First-principles data

formula & space group & system & theory & result \\
\hline
TiGe & F-43m & - & hybrid DFT (HSE06) & calculated band gap 0.57 eV \\
ReNBr & P-6m2 & - & PBE+rVV10L & density of states within about 0.2 eV of the Fermi level 0.653 states/eV per atom \\
ZrNbN$_{2}$ & P4/mmm & (001) in-plane biaxial strain of -0.5% & DFT (PBEsol) & strain normal to the (001) plane 0.223 % \\
ordered Al$_{0.25}$Ga$_{0.75}$Sb & P3m1 & P = 6 GPa & DFT (PBE) & electron effective mass 0.07 m_e \\